DFT results

PET-OMAD-S+D3(BJ) (machine-learned potential) gives CsRbLi2ZrSe4 (space group P2) a softest optical mode frequency at q = 0 (negative if unstable) of 41.00 cm-1.

SCAN predicts that ZrPtGe (space group P-6m2) (remark: doubtful: it includes the strain energy of another functional's geometry) has an enthalpy of formation of -1.17 eV/atom.

HSE06+D3(BJ) predicts that Zr3SeTe5 (space group P3m1) has a theoretical band-gap energy of 0.00 eV.

LDA (VWN) predicts that CaCu5Si (space group P4/mmm) has a theoretical band-gap energy of 0.00 eV.

DFT (PBEsol) gives LaTiPd2Zn (space group I-4m2) an enthalpy of formation of -0.53 eV/atom.

PBEsol+SOC gives TiCoIrAl (space group Pmmm) (on the lattice of TiCoNiAl) a net magnetic moment μ of 0.17 μB per atom.

HSE06 hybrid DFT predicts that VTiSi2C4 (space group P3m1) (in the unit cell of WTiSi2C4) has a near-Fermi-level density of states (DOS, window half-width ≈ 0.2 eV) of 0.165 states/eV per atom.

DFT (PBEsol) gives TiZrBi (space group I4/mmm) a single-crystal elastic constant C33 of 196.7 GPa, a single-crystal elastic constant C44 of 7.08 GPa and a Poisson's ratio νH in the Hill approximation of 0.410.

r2SCAN meta-GGA gives Y5InN6 (space group P2/m) (under biaxial strain of +1.6% in the (010) plane) (remark: without LO-TO splitting) a highest Γ-point phonon frequency of 566 cm-1.

SevenNet-l3i5 (machine-learned potential) predicts that SrLiAuGeS2Se2 (space group P1) has an enthalpy of formation of -0.91 eV/atom.

HISS gives MoS3 (space group Pbcn) (remark: doubtful: it relaxed to a cell whose proportions differ from the given one's by over 8%) a theoretical minimum direct band gap of 2.624 eV.

DFT (PBEsol) gives VRuNiAu (space group Pmmm) a net magnetic moment μ of 0.06 μB per atom.